| formula | symmetry | system | method | remark | result |
|---|---|---|---|---|---|
| isolated Ta adatom on Co(0001) under 1.5% biaxial compressive strain | - | - | transition-state theory on RPBE | not checked against measurements | k_hop per path along the easiest direction (T = 25 °C) 7.2e+07 s⁻¹; k_hop per path along the easiest direction (T = 100 °C) 5.6e+08 s⁻¹; k_hop per path along the easiest direction (T = 250 °C) 5.9e+09 s⁻¹; k_hop per path along the easiest direction (T = 400 °C) 2.2e+10 s⁻¹ |
| hafnium(IV) carbide | Fm-3m | Ruᵢ diffusion | RPBE on r2SCAN geometries | not checked against measurements | activation energy for migration in three dimensions 0.81 eV; solution energy at the highest saddle point, relative to bulk Ru 9.15 eV |
| α-aluminium oxide | - | Y–Y defect pair (Y_Al–Y_Al), charge +2, spin 1, about C1 symmetry, nucleus: O with 2 Al at 1.86 to 1.95 Å and 2 Y at 2.13 to 2.25 Å, 6.0 Å from the atom with the most spin | DFT-HSE06 | - | p-orbital spin population in the atom's PAW sphere 0.248 electrons |
| TaI₅ + Si₂Cl₆ → Ta(SiCl₃)I₄ + SiCl₃I (silylation, gas phase) | - | - | ωB97X-D3(BJ) | - | Δ‡S at 298 K and 1 bar (singlet PES, referenced to separated reactants) -203.0 J/(mol K); ΔE_ZPE (singlet TS minus separated reactants) 0.5 kJ/mol |
| aluminium nitride | - | substitutional Os impurity at the Al site, charge +2, spin 1/2, about Cs symmetry, nucleus: Al with 4 N at 1.86 to 1.95 Å, 3.24 Å from the atom with the most spin, mean of 2 alike | PBEsol on HSE06 geometries | the isotropic part lacks core polarization | ²⁷Al Fermi contact coupling A_iso 10.2 MHz; ²⁷Al anisotropic hyperfine constant b (A∥ = a + 2b) 1.38 MHz |
| monoclinic zirconium oxide | P2₁/c | La–F defect pair (La_Zr–F_O), O site (3 × Zr, 2.05–2.16 Å), q = 0 | DFT-r2SCAN | such values missed their lab check | initial-state O 1s core-level binding energy shift relative to the pristine crystal for an atom 3.3 Å from the defect center -0.25 eV; initial-state O 1s core-level binding energy shift relative to the pristine crystal for an atom 3.5 Å from the defect center -0.15 eV; initial-state O 1s core-level binding energy shift relative to the pristine crystal for an atom 3.6 Å from the defect center 0.06 eV; O 1s binding-energy shift from the defect-free crystal in the initial-state approximation (average of 2 atoms 3.7 Å from the defect center) 0.02 eV; initial-state O 1s core-level binding energy shift relative to the pristine crystal for an atom 3.8 Å from the defect center 0.08 eV; initial-state O 1s core-level binding energy shift relative to the pristine crystal for an atom 4.7 Å from the defect center 0.19 eV |
| the reaction cyclo[C(O)CCHCHCHCH]* → cyclo[CCCHCHCHCH]* + O* on Ir(100) | - | - | RPBE//rev-vdW-DF2 | - | Ea from the adsorbed reactant 0.97 eV |
| gallium monoarsenide | - | vacancy–Si defect pair (V_As–Si_Ga), charge +1, spin 1/2, about Cs symmetry, nucleus: As with 4 Ga at 2.44 to 2.50 Å, 6.13 Å from the atom with the most spin, mean of 2 alike | r2SCAN on HSE06 geometries | this charge is never the stable one; the isotropic part lacks core polarization; in a test radical the isotropic part was over 25% off the all-electron value | ⁷⁵As isotropic hyperfine coupling constant a_iso 70.5 MHz; ⁷⁵As anisotropic hyperfine constant b (A∥ = a + 2b) 11.3 MHz |
| surface reaction Ti(CH₃)Cl₃* + SiCl₃* → Ti(CH₃)Cl₂* + SiCl₄* on the Si-terminated C49-TiSi₂(021) surface (axes a < c < b) | - | - | RPBE//rev-vdW-DF2 | this method puts whole depositions too far uphill; an adsorbed state has a lower form, perhaps behind a barrier; the surface itself rearranges | ΔE of reaction with adsorbates at infinite separation 0.15 eV |
| a-InGaZnO (In:Ga:Zn = 1:2:1) | - | O atom (neighbours Ga at 1.82 Å (which has 4 O), Ga at 1.88 Å (4 O), Zn at 2.03 Å (5 O); 3.13 Å from the defect) at an O vacancy (charge 0; the missing O was bonded to 2 Ga and 1 Zn; nearest metals Ga at 1.6 Å, Ga at 1.9 Å, Zn at 2.6 Å, Ga at 3.0 Å and Ga at 3.1 Å), broadening width 1 eV, energies corrected to reproduce the experimental peak in ZnO | r2SCAN with half a core hole | such values missed their lab check; a learned potential made the glass | photon energy at which the O K-edge absorption cross section first reaches 0.25 Mb 532.26 eV; O K-edge XAS centroid (528–548 eV) 539.06 eV; O K-edge NEXAFS peak position (1st of 2) 535.4 eV; O K-edge absorption peak energy (2nd of 2 peaks) 538.4 eV |
| tetragonal (P42/nmc) HfO2 with Sc on 9.38% of the cation sites and P on 9.38% of the cation sites | - | stress-free, one quasi-random Hf26Sc3P3O64 cell | r2SCAN+rVV10 | this method missed its lab check; the tetragonal cell is distorted, and is tetragonal only on average | ΔE vs. Pca2_1 -128.3 meV per formula unit |
| amorphous HfOF₂ | - | reaction HfH3* + F* + SiH4(g) → HfH4* + SiH3F(g) at a top Hf atom (originally bonded to 6 F), lateral cell area of 1.39 nm² | r2SCAN+rVV10 | not checked against measurements; one site of one small amorphous model | ligand uptake energy (negative = exothermic) 0.76 eV |
| nickel disilicide | Fm-3m | Cu randomly substituted for Si, 5.8 defects per 100 lattice sites, i.e. 9% of the Si sublattice | DFT-PBEsol | - | root-mean-square displacement of atoms from their ideal lattice positions 0.08 Å; ε₁,max over all cells, relative to the perfect crystal at equal volume, ±2 points 0.5 % |
| protonolysis reaction HfF₄(g) + HBr(g) → HfBrF₃(g) + HF(g) | - | - | CCSD(T)//ωB97X-D3(BJ) | the same calculation in ωB97M-V missed its lab check on transition metals' reaction enthalpies | H(products) − H(reactants) at 298 K 21.5 kJ/mol |
| aluminum monophosphide | F-43m | Si_P substitutional defect at a 30° Shockley partial with P core, Burgers vector 1/6⟨112⟩, line along ⟨110⟩, glide plane (111), core structure: glide set, with its core atoms paired along the line, one defect per 15.5 Å of line | DFT-r2SCAN | this method missed its lab check in Si; includes the potential of a charged line, which depends on the cell | defect–dislocation binding energy at EF = EV + 1.04 eV, positive for attraction 1.15 eV; defect–dislocation binding energy at EF = EV + 1.38 eV, positive for attraction 1.15 eV |
| a-InGaZnO (In:Ga:Zn = 5:1:6) | - | O atom (bonded to 3 In and 1 Zn; 3.54 Å from the defect) at interstitial H (charge +1; as a hydroxyl; nearest metals Zn at 2.4 Å, In at 2.5 Å, In at 2.6 Å, In at 2.7 Å and In at 3.0 Å) | HSE06 on r2SCAN geometries | such values missed their lab check; a learned potential made the glass; the structure isn't a minimum in HSE06 | ¹⁷O NMR quadrupolar coupling parameter C_Q 3.37 MHz |
| 4H-SiC | P63mc | P on C's site next to a vacancy of C, on the hexagonal site of C and the quasi-cubic site of C, net spin 1 μB at charge +2 and 0 μB at charge +1, in a metastable form at charge +2 | HISS | such barriers missed their lab check, and real ones can be far lower | Marcus barrier for electron capture in charge state +2 1.07 eV; classical barrier for hole capture at charge state +1 (configuration-coordinate diagram) 0.15 eV; Marcus barrier height for hole trapping at the defect with charge +1 0.13 eV |
| aqueous [GeCl2(OH)2]²⁻ | - | seesaw, singlet | ωB97M-V/SMD//B3LYP-D4 with no outer waters | - | E(HOMO) -7.761 eV; orbital energy of the possibly diffuse LUMO 1.117 eV; continuum-model energy of solvation -771.3 kJ/mol; μ about the COM 2.13 D |
| a-SnO₂ | - | reaction Sn-O + H2O → Sn-OH + H-O of one molecule with one Sn-O bond, one typical bond, r = 2.05 Å, θ(Sn–O–Sn) = 102°/130° to it, nearest neighbors of attacked Sn: 6 O, of leaving O: 3 Sn | transition-state theory on r2SCAN+rVV10 | not checked against measurements; a learned potential made the glass; other bonds change too; the search is unsure in glasses with a metal; the attacked bond doesn't fully break; includes a lasting rearrangement of the glass; no tunnelling or back reaction | log10 per-bond rate (s⁻¹, equilibrated with 1 bar of gas, 400 °C) -6.5; log10 per-bond rate (s⁻¹, equilibrated with 1 bar of gas, 900 °C) -1.7 |
| amorphous Ga₂O₃ | - | Ga atom (bonded to 6 O at 1.92 to 2.18 Å), pristine, quenched model 8 | LAK on r2SCAN geometries | such values missed their lab check; a learned potential made the glass | ⁷¹Ga quadrupolar coupling constant C_Q 22.3 MHz |
| monoclinic HfO2 | P21/c | interstitial W, net spin 1 μB at charge -3 and 0 μB at charge -4 | HISS | one charge is never the lowest (negative U); this method missed its lab check | transition level ε(3-/4-) measured from the VBM 6.13 eV; transition level ε(3-/4-) measured down from the CBM 0.45 eV |
| diffusion of the interstitial O along the coincidence interface of tetragonal MoSi2(110) with N-terminated TiN(111) | - | matched at 4:9 surface cells, rotated by 0.1°, TiN strained by 0.9% and 0.6% | DFT-r2SCAN | this method missed its lab check; an idealized interface | [-111] migration barrier 1.41 eV; in-plane migration barrier perpendicular to [-111] 1.41 eV; migration barrier along the easiest direction, referenced to bulk 0.55 eV; migration barrier in the easiest direction minus the bulk's, plus the segregation energy -3.03 eV |
| layered hexagonal Al₀.₇₅Sc₀.₂₅N, held flat, with Hf substituted on 6.25% of cation sites and 2.08% of cation sites left vacant for charge compensation | - | wz (0001) in-plane lattice, ε∥ = +1%, 1 SQS, Al₃₂Sc₁₂Hf₃N₄₈ | r2SCAN+rVV10 | - | mean Bader net atomic charge on aluminum 2.52 e; mean Bader net atomic charge on scandium 1.87 e; mean Bader net atomic charge on hafnium 2.33 e; mean Bader net atomic charge on nitrogen -2.29 e |
| TiF₃-NHTi(OH)₃ in an aqueous medium | - | pre-attack state, target bond denoted by the dash | B3LYP-D4/C-PCM | - | d(Ti–N) for the bond to the leaving group 1.831 Å |